formula	space group	system	functional	remark	Hall carrier density at 295 K from the absolute value of the average Hall coefficient [×10²² cm⁻³]	ratio of Hall mobility to mean free path (in nm) at 295 K [cm²/Vs]
AlOs	Pm$\bar{3}$m, no. 221	r2SCAN-optimized geometry	r2SCAN+SOC + Boltzmann transport with a constant mean free path	the same calculation in r2SCAN missed its lab check	4.54	2.25
PtSiSr	P2$_1$3, no. 198	r2SCAN-optimized geometry	LAK + Boltzmann transport with a constant mean free path	the same calculation in r2SCAN missed its lab check	0.541	2.83
cubic NiP2	Pa-3	r2SCAN structure	PBEsol + Boltzmann transport with a constant mean free path	the same calculation in r2SCAN missed its lab check; it has a gap, or nearly one, in some functional, so may be no metal	0.0947	7.54
B2 AuLu	-	r2SCAN-optimized geometry	r2SCAN + Boltzmann transport with a constant mean free path	this method missed its lab check	8.74	0.650
ScAu4	I4/m	r2SCAN structure	HSE06 + Boltzmann transport with a constant mean free path	the same calculation in r2SCAN missed its lab check	2.47	1.53
CSc$_3$Tl	Pm$\bar{3}$m, no. 221	r2SCAN-optimized geometry	PBEsol + Boltzmann transport with a constant mean free path	the same calculation in r2SCAN missed its lab check; its Fermi surface is small, so slight doping could change this greatly	0.0575	2.95
L12 Pt$_3$Y	Pm$\bar{3}$m, no. 221	r2SCAN-optimized geometry	HSE06 + Boltzmann transport with a constant mean free path	the same calculation in r2SCAN missed its lab check	2.31	2.32
BNiTa	Cmcm, no. 63	crystal structure from r2SCAN, cell edges c, a, b in order of increasing length	r2SCAN + Boltzmann transport with a constant mean free path	this method missed its lab check; the bands' parts of the mean Hall coefficient nearly cancel, so unequal scattering could change even its sign; so anisotropic that a polycrystal's value can lie far from the mean	4.78	0.791
B31 nickel monosilicide	-	geometry optimized at the r²SCAN level, axis convention b < a < c	HSE06 + Boltzmann transport with a constant mean free path	the same calculation in r2SCAN missed its lab check	6.70	0.743
NiSi$_3$Sr	I4mm, no. 107	r2SCAN-optimized geometry	r2SCAN+SOC + Boltzmann transport with a constant mean free path	the same calculation in r2SCAN missed its lab check	5.52	0.737
nickel digermanide	Cmce, no. 64	structure relaxed with r2SCAN, axes chosen so that a > b > c	r2SCAN + Boltzmann transport with a constant mean free path	this method missed its lab check; the bands' parts of the mean Hall coefficient nearly cancel, so unequal scattering could change even its sign	13.4	0.373
Pd$_5$SeZn	P4/mmm, no. 123	r2SCAN-optimized geometry	r2SCAN+SOC + Boltzmann transport with a constant mean free path	the same calculation in r2SCAN missed its lab check	1.90	1.12
B2 LuPd	-	r2SCAN-optimized geometry	HSE06 + Boltzmann transport with a constant mean free path	the same calculation in r2SCAN missed its lab check	8.43	0.881
CaIrSi$_3$	I4mm, no. 107	r2SCAN-optimized geometry	r2SCAN + Boltzmann transport with a constant mean free path	this method missed its lab check	3.05	1.31
Pt$_2$Si$_2$Y	I4/mmm, no. 139	r2SCAN-optimized geometry	r2SCAN + Boltzmann transport with a constant mean free path	this method missed its lab check	6.20	0.897
V2GaC	P63/mmc	r2SCAN structure	HSE06 + Boltzmann transport with a constant mean free path	the same calculation in r2SCAN missed its lab check	7.05	0.734